| Formula | Symmetry | System | Method | Result |
|---|---|---|---|---|
| Ga2Sr3ON2 | I4/mmm | - | r2SCAN meta-GGA | total magnetic moment per atom 0.00 Bohr magnetons per atom |
| GeIBr | Pmmn | - | HSE06 hybrid DFT | theoretical smallest direct gap 2.10 eV |
| Al4Ir3Os | Im-3m | - | r2SCAN meta-GGA | lowest principal value of ρe-ph at 300 K from the r2SCAN functional 1.82 uOhm cm; maximum-to-minimum directional resistivity ratio from the r²SCAN functional 1; phonon contribution to the resistivity at 77 K (Ziman formula, r2SCAN meta-GGA) 0.24 uOhm cm; temperature coefficient of resistivity (TCR) due to electron-phonon scattering at 300 K, calculated with r2SCAN 0.395 % per K; electron transport lifetime τtr at 300 K (Drude model, r2SCAN) 75.7 fs; Drude plasma frequency calculated with r2SCAN 5.95 eV |
| Ru2KP2 | I4/mmm | - | r2SCAN meta-GGA | E_form -0.74 eV atom⁻¹ |
| Li2BaPt | Pmmn | - | r2SCAN meta-GGA | total magnetic moment per atom 0.00 Bohr magnetons per atom |
| WNbLiO6 | R3 | - | r2SCAN meta-GGA | optical dielectric constant calculated with r2SCAN 5.13 |
| La3Ba2P3H4 | I4/mmm | - | HSE06 with spin-orbit coupling | Eg,dir − Eg (HSE06+SOC) 0.00 eV; HSE06 band gap reduction due to spin-orbit coupling 0.06 eV |
| PtYAs | P63/mmc | - | r2SCAN+rVV10 | total magnetic moment per atom 0.00 Bohr magnetons per atom |
| MgLiF3 | Cmcm | - | r2SCAN meta-GGA | total magnetic moment per atom 0.00 Bohr magnetons per atom |
| cubic Zr2C | Fd-3m | - | r2SCAN meta-GGA | average volume per atom 17.5 A^3/atom |
| Sc2NCl2 | P-3m1 | - | r2SCAN+rVV10 | average volume per atom 17.1 A^3/atom |
| TeCl6 | R-3 | - | r2SCAN meta-GGA | principal component of the electric field gradient at the chlorine nucleus 33.67 10²¹ V/m²; field-gradient asymmetry (Vxx − Vyy)/Vzz at the Cl nucleus 0.04; NQR frequency ν(³⁵Cl) 33.26 MHz; ³⁵Cl NQCC 66.51 MHz |
| Sc2B3 | R-3m | - | r2SCAN, from the Fermi surface | average plasma frequency 4.28 eV |
| Sn2Hg3K2F12 | C2/m | gap: HSE06, wavelength: 589, thickness: 500 | r2SCAN with independent particles and HSE06's gap, at long wavelengths | independent-particle refractive index in the long-wavelength limit 1.79; independent-particle birefringence Δn in the long-wavelength limit 0.410 |
| Ca2PF | Pmmn | - | r2SCAN meta-GGA | average volume per atom 21.2 A^3/atom |
| InZn2Y2 | P4/mbm | - | DFT (PBE) | average volume per atom 23.0 A^3/atom |